Calculated properties

Calculations on a substitutional Fe impurity at the Ga site in IGZO [P2/m, #10] (Ga and Zn ordered in rows, charge 0, spin 5/2, about Cs symmetry, nucleus: In with 6 O at 2.15 to 2.21 Å, 3.62 Å from the atom with the most spin, mean of 2 alike) with DD-PBE0 on HSE06 geometries yield a quadrupole coupling eQVzz/h of ¹¹⁵In of 152 MHz and a net spin on the atom (in its Voronoi cell) of 0.002 electrons. Calculations on CF<sub>3</sub>COOH on the 2×1 Si(100) surface, each dimer half OH- and half H-terminated, with the OH ends all on one side of the row (coverage 0.85 per nm², reacted: 1 of its O on 1 Si, 1 of its C on 1 Si, inserted into a surface bond, and in the surface 1 Si-Si bond opened) with RPBE-D3//r2SCAN+rVV10 (remark: not checked against measurements; other products may be lower) yield a reactive adsorption energy from the gas (negative if exothermic) of -0.85 eV. With hybrid DFT (HSE06), we obtain for Ni<sub>2</sub>LiSi [Fm-3m, #225] (r2SCAN lattice parameters and atomic positions) a ballistic conductance per area (across the (001) plane) of 1.13 ×10¹⁵ S/m², a ballistic conductance per area (across the (110) plane) of 1.18 ×10¹⁵ S/m² and a ballistic conductance per area (across the (111) plane) of 1.23 ×10¹⁵ S/m². With DFT (r2SCAN), we obtain for the Σ59 (7-13)[11-2] symmetric tilt grain boundary in fluorite NiSi2 (remark: not checked against measurements) a work of separation of 1.82 J/m². With r2SCAN+rVV10, we obtain for a metal-ferroelectric-metal stack of (001)-oriented P4mm PbTiO<sub>3</sub> and V(001) electrodes at zero bias (16 cation planes thick, ending in TiO2 below and PbO above, bcc V strained to fit the film, abrupt single-domain model, polarized away from the top interface) (remark: the same calculation in HSE06 missed its lab check; the electrode is strained by up to 7.9%; sensitive to the k-mesh; carriers spilled into the film in r2SCAN+rVV10, so barriers and fields reflect a pinned band edge, not the interface) an electron barrier (interface that the polarization points away from) of 0.00 eV, an electron barrier (interface that the polarization points toward) of -0.27 eV, a hole barrier (interface that the polarization points away from) of 2.01 eV and a hole barrier (interface that the polarization points toward) of 2.28 eV. With DFT (r2SCAN), we obtain for an O atom (bonded to 3 In; to 3 In and 1 Zn without the defect; 2.19 Å from the defect) at an O vacancy (charge +2; the missing O was bonded to 3 In; nearest metals In at 2.1 Å, In at 2.4 Å, In at 2.5 Å, Ga at 3.1 Å and Zn at 3.5 Å) in non-crystalline In–Ga–Zn oxide with [In]:[Ga]:[Zn] = 5:1:3 (remark: such values missed their lab check; a learned potential made the glass) a quadrupole coupling C_Q of ¹⁷O of 6.39 MHz and a field-gradient asymmetry η of 0.33. With r2SCAN on r2SCAN+rVV10 geometries, we obtain for a Cl atom (bonded to Mo, and to 2 Ru of the surface; one of 2 alike) of intact adsorbed MoCl5 on clean Ru(0001) (0.99 nm⁻² coverage) a Bader charge of Cl (ground state) of -0.49 e, a Bader charge of Cl (with the core hole, counting its charge) of -0.03 e and an adsorbate's gain of Bader electrons with the core hole (which overstates the charge transfer) of 0.67. Calculations on O adatom on the Mo(110) surface with an initial C areal density of 5.3 nm⁻² (1.12 nm² of surface per periodic cell) with rev-vdW-DF2 (remark: this method missed its lab check on clean surfaces; the surface itself rearranges; the layer rearranges into a lower form than its reference) yield a formation energy (against H2O(g) and H2(g)) of -2.05 eV and a change in adsorption energy from the clean surface (positive if weaker) of -0.23 eV. Calculations on the Sc(OH)⁺ + O dissociation pathway of isolated ScO(OH)⁺ with ωB97M-V//ωB97X-D3(BJ) (remark: not checked against measurements; unsure, as CCSD(T) disagrees) yield a dissociation energy at 0 K of 3.98 eV. Calculations on the reaction O-H* + HfCp2Cl2 → O-Hf(C5H5)Cl2* + CpH (HfCp2Cl2 = dichlorobis(cyclopentadienyl)hafnium) at a full inhibitor layer of butanethiol (bound by BuSH + OH* → C4H9S* + H2O; 3.3 per nm²), less one molecule per cell, on a-HfO<sub>2</sub> with an OH site density of 6.7 sites/nm² (1.19 nm² supercell, gas pressure 10 Pa) with transition-state theory on rev-vdW-DF2//r2SCAN+rVV10 (remark: not checked against measurements; from a constrained structure, not a true saddle; one patch of a glass that a learned potential made; with estimated vibrations) yield a log10 of the rate constant of the reaction from the adsorbed state in s⁻¹ (250 °C) of -0.2. With transition-state theory with Eckart tunneling on ωB97M-V//ωB97X-D3(BJ), we obtain for the bimolecular oxidative-addition reaction between RhCl(PF₃)₂(g) and CH₃CH₂I(g) producing Rh(C₂H₅)ClI(PF₃)₂(g) (remark: this method missed its lab check on rates; may be far slower at low pressure; backside and radical paths weren't searched) a log10 of the reaction probability per collision (100 °C, high-pressure limit) of -7.5, a log10 of the reaction probability per collision (200 °C, high-pressure limit) of -7.2, a log10 of the reaction probability per collision (300 °C, high-pressure limit) of -7.0 and a log10 of the reaction probability per collision (400 °C, high-pressure limit) of -6.8. With transition-state theory on r2SCAN+rVV10, we obtain for the reaction [C4H9O3P]H* + Mo(NtBu)2(NMe2)2 → [C4H9O3P]Mo(NtBu)2(NMe2)* + HNMe2 (Mo(NtBu)2(NMe2)2 = bis(tert-butylimido)bis(dimethylamido)molybdenum) at a full inhibitor layer of butylphosphonic acid (bound by BuPO3H2 + OH* → PC4H10O3* + H2O; 3.4 per nm²) on a-SiO<sub>2</sub> with an OH site density of 4.1 sites/nm² (1.45 nm² supercell, gas pressure 10 Pa) (remark: not checked against measurements; from a constrained structure, not a true saddle; one patch of a glass that a learned potential made; the slab has a lower form; with estimated vibrations) a log10 of the net rate per site in s⁻¹, ignoring competing reactions (150 °C) of 2.3, a log10 of the net rate per site in s⁻¹, ignoring competing reactions (250 °C) of 0.5 and a log10 of the net rate per site in s⁻¹, ignoring competing reactions (350 °C) of -0.8. Calculations on Rh(cyclo[CCHCHCHCH])(cod) adsorbed on Rh(111) (cod: 1,5-cyclooctadiene) with RPBE//rev-vdW-DF2 (remark: the same calculation in rev-vdW-DF2 missed its lab check) yield a formation energy (against Rh(s), CH4(g) and H2(g)) of 15.34 eV. Calculations on the surface reaction C<sub>2</sub>H<sub>6</sub>* → 2 CH<sub>3</sub>* over the Si-terminated (112) plane of tetragonal WSi<sub>2</sub> with r2SCAN+rVV10//rev-vdW-DF2 (remark: not checked against measurements) yield a reaction energy (each species adsorbed separately) of -1.60 eV. Calculations on (benzene)(1,3-cyclohexadiene)ruthenium adsorbed on amorphous TiO2 with 4.1 OH per nm² (1.46 nm² cell) with rev-vdW-DF2//r2SCAN+rVV10 (remark: not checked against measurements; one patch of a glass that a learned potential made) yield a molecular adsorption energy (negative if bound) of -0.97 eV. Calculations on the reaction [C6H6N]* + Hf(NMe2)4 → NMe2* + [C6H6N]Hf(NMe2)3 (Hf(NMe2)4 = tetrakis(dimethylamido)hafnium) at a full inhibitor layer of aniline (bound by aniline → C6H6N* + ½ H2; 4.5 per nm²) on TiN (100), bare (1.78 nm² supercell, gas pressure 10 Pa) with transition-state theory on optB88-vdW//r2SCAN+rVV10 (remark: not checked against measurements; from a constrained structure, not a true saddle; its electronic state is in doubt; the final products' energy is unknown; with estimated vibrations) yield a log10 of the net rate per site in s⁻¹, ignoring competing reactions (150 °C) of -49.4, a log10 of the net rate per site in s⁻¹, ignoring competing reactions (250 °C) of -41.4 and a log10 of the net rate per site in s⁻¹, ignoring competing reactions (350 °C) of -35.9. Calculations on the Mn–vacancy pair moving on the Ir sublattice in iridium (path: the lowest for long-range travel) with DFT (r2SCAN) yield a migration barrier of 2.54 eV. Calculations on the gas-phase dissociative ionization e⁻ + B(CF3)2 → B(CF3) + CF3⁺ + 2 e⁻ with ωB97M-V//ωB97X-D3(BJ) (remark: not checked against measurements) yield a thermochemical threshold energy at 0 K of 12.15 eV. With rev-vdW-DF2, we obtain for VF<sub>5</sub>(cr) (chain structure, space group Pnma, 8 formula units per primitive cell) a density of 2.865 g/cm³, a shortest lattice constant of 5.449 Å, a middle lattice constant of 7.488 Å and a longest lattice constant of 16.583 Å. With r2SCAN-D4//ωB97X-D3(BJ), we obtain for the gas-phase dissociation RuCl2(CO)3 → RuCl(CO)3 + Cl (remark: not checked against measurements) a bond dissociation energy at 0 K of 3.17 eV. Calculations on CHC on Ti<sub>5</sub>Si<sub>3</sub>(0001) with mixed Si/Ti termination (1.44 nm² of surface per periodic cell) with RPBE//rev-vdW-DF2 (remark: not checked against measurements; its magnetic state may differ from rev-vdW-DF2's) yield a mean formation energy per adsorbate (4.2 per nm², against CH4(g) and H2(g)) of 2.84 eV. With PBE0-D3(BJ)//ωB97X-D3(BJ), we obtain for the gas-phase dissociative ionization e⁻ + BMe2(NCO) → BMe(NCO) + CH3⁺ + 2 e⁻ (remark: not checked against measurements) a thermochemical threshold energy at 0 K of 14.23 eV. With PBEsol (partly with r2SCAN force constants) + T-matrix and Boltzmann transport, we obtain for a substitutional Cu impurity at the B site in cubic boron arsenide [F-43m, #216] (charge state -2, free-carrier scattering neglected, defect concentration 1 × 10²⁰ cm⁻³) (remark: the same calculation in r2SCAN missed its lab check on dopants that give free carriers) a reduction of the lattice thermal conductivity at 300 K of 88 % and an added thermal resistivity at 300 K of 6.0 m K/kW. With DFT (r2SCAN), we obtain for Bi segregant at the Ti-terminated Cu(111)/TiN(111) coincidence interface (substitutional on Cu (1.1 Å from the interface plane, one solute per 0.66 nm²), 4:3 commensurate cells, misorientation 30°, TiN strains -2.4% and -2.4%) (remark: not checked against measurements; an idealized interface, with no sites tried inside the TiN) a segregation energy from a substitutional site in bulk Cu (negative if bound) of -0.35 eV.